{"compound": "ClH₂KO", "space_group": "Pmma, #51", "method": "MACE-MPA-0+D3(BJ) (machine-learned potential)", "bulk modulus [GPa]": 17}
{"compound": "AgClRaS", "space_group": "P4/nmm, #129", "method": "DFT (r2SCAN)", "bulk modulus [GPa]": 41}
{"compound": "AsLaPRu₂", "space_group": "I4mm, #107", "method": "PET-OMat-S (machine-learned potential)", "bulk modulus [GPa]": 101}
{"compound": "Ag₃Al₂Sr", "space_group": "P6/mmm, #191", "method": "SevenNet-0 (machine-learned potential)", "bulk modulus [GPa]": 60}
{"compound": "In4NPAs2", "space_group": "P3m1", "method": "GFN1-xTB (tight binding)", "bulk modulus [GPa]": 57}
{"compound": "hexagonal germanium dioxide", "measured": "bulk modulus 35 GPa (quartz)", "method": "WC", "bulk modulus [GPa]": 42}
{"compound": "MoFe3B4", "space_group": "P-1", "method": "MACE-MPA-0 (machine-learned potential)", "bulk modulus [GPa]": 244}
{"compound": "C₅Sn₄", "space_group": "C2/m, #12", "method": "SevenNet-l3i5 (machine-learned potential)", "bulk modulus [GPa]": 120}
{"compound": "Cu₃Ir₂Ni", "space_group": "Pmmm, #47", "method": "hybrid DFT (HSE06)", "bulk modulus [GPa]": 206}
{"compound": "RhCu2Al3", "space_group": "P-3m1", "method": "DFT (r2SCAN)", "bulk modulus [GPa]": 162}
{"compound": "CLiMn₃", "space_group": "Pm3̄m, #221", "method": "DFT (PBEsol)", "bulk modulus [GPa]": 162}
{"compound": "Ag₂MnRh₅", "space_group": "I4/mmm, #139", "method": "DFT (PBEsol)", "remark": "not the ground state", "bulk modulus [GPa]": 207}
{"compound": "Hf2SnSe6", "space_group": "P-31m", "method": "r2SCAN+D3(BJ)", "bulk modulus [GPa]": 32}
{"compound": "Al₂CuTi", "space_group": "P4/mmm, #123", "method": "MACE-MPA-0 (machine-learned potential)", "remark": "doubtful: it relaxed to a cell whose proportions differ from the given one's by over 8%", "bulk modulus [GPa]": 127}
{"compound": "FeMn₂Sn₃", "space_group": "Cmmm, #65", "method": "PET-OMat-S (machine-learned potential)", "bulk modulus [GPa]": 75}
{"compound": "F₆IrZn", "space_group": "R3̄, #148", "method": "SevenNet-l3i5 (machine-learned potential)", "bulk modulus [GPa]": 20}
{"compound": "MoNb₇", "space_group": "P4/mmm, #123", "method": "DFT (PBEsol)", "bulk modulus [GPa]": 192}
{"compound": "Ag2CdGeS3Se", "space_group": "Cm", "method": "DFT (PBEsol)", "bulk modulus [GPa]": 62}
{"compound": "AlMoNiTa", "space_group": "F4̄3m, #216", "method": "SevenNet-0 (machine-learned potential)", "bulk modulus [GPa]": 199}
{"compound": "CrFe2AuN", "space_group": "P4/mmm", "method": "DFT (PBEsol)", "bulk modulus [GPa]": 222}
{"compound": "CoAgAl6", "space_group": "R3m", "method": "SevenNet-0 (machine-learned potential)", "bulk modulus [GPa]": 87}
{"compound": "Ba₃CoIr₂La₆", "space_group": "P3̄1m, #162", "method": "MACE-MPA-0 (machine-learned potential)", "bulk modulus [GPa]": 24}
{"compound": "AuInNi₂Sb", "space_group": "P3m1, #156", "method": "hybrid DFT (HSE06)", "bulk modulus [GPa]": 126}
{"compound": "BPd₃Sc", "space_group": "Pm3̄m, #221", "system": "lattice fixed to that of LaPd₃B", "method": "DFT (PBEsol)", "bulk modulus [GPa]": 92}
{"compound": "L12 Pt₃V", "method": "MACE-MPA-0 (machine-learned potential)", "bulk modulus [GPa]": 256}
{"compound": "Al₂CdTe₄", "space_group": "P4̄2m, #111", "system": "lattice fixed to that of ZnAl₂Te₄", "method": "DFT (PBEsol)", "bulk modulus [GPa]": 45}
{"compound": "Ag₇Cu", "space_group": "Fmmm, #69", "method": "DFT (r2SCAN)", "bulk modulus [GPa]": 108}
{"compound": "MnTi₄", "space_group": "I4/m, #87", "method": "PET-OMat-S (machine-learned potential)", "bulk modulus [GPa]": 122}
{"compound": "AlLaPt", "space_group": "C2/m, #12", "method": "MACE-MPA-0 (machine-learned potential)", "bulk modulus [GPa]": 70}
{"compound": "Sr2ZrTiO6", "space_group": "C2/m", "method": "DFT (PBEsol)", "bulk modulus [GPa]": 170}
{"compound": "Al₂CdZr", "space_group": "P4/mmm, #123", "method": "vdW-DF2", "bulk modulus [GPa]": 80}
{"compound": "LiAlS2", "space_group": "I-42d", "method": "vdW-DF3-opt1", "bulk modulus [GPa]": 49}